Calculated properties

| formula | symmetry | system | theory | remark | result |
|---|---|---|---|---|---|
| monoclinic HfO2 | P21/c | Sn on Hf's site, charge -2 | DFT (r2SCAN) | such values missed their lab check, which had only other elements | Hf 4f initial-state CLS (binding-energy scale, perfect-crystal reference) of one atom at a distance of 3.3 Å from the defect centre -0.47 eV; Hf 4f initial-state CLS (binding-energy scale, perfect-crystal reference) of one atom at a distance of 3.4 Å from the defect centre -0.49 eV; initial-state ΔEB(Hf 4f) w.r.t. perfect crystal (avg. of 2 atoms at r = 3.5 Å from defect center, lower-valued of 2 site types at this r) -0.47 eV; initial-state Hf 4f core-level binding energy shift relative to the pristine crystal, averaged over 2 atoms at 3.5 Å from the defect center (higher value of 2 inequivalent site types at that distance) -0.40 eV; Hf 4f initial-state CLS (binding-energy scale, perfect-crystal reference) of one atom at a distance of 3.6 Å from the defect centre -0.45 eV |
| ordered Hf0.5Zr0.5O2 | Pc | hafnium–oxygen divacancy (Vac_Hf–Vac_O), polar orthorhombic, layer-by-layer Hf/Zr ordering on (001), defect charge -2, O site (nearest neighbors: 2 Hf at 2.04–2.13 Å, 1 Zr at 2.17 Å) | DFT (r2SCAN) | such values missed their lab check, which had only other elements; the frozen core may make Hf's shifts 10 to 20% too large | Hf 4f initial-state CLS (binding-energy scale, perfect-crystal reference) of one atom at a distance of 3.1 Å from the defect centre -0.18 eV |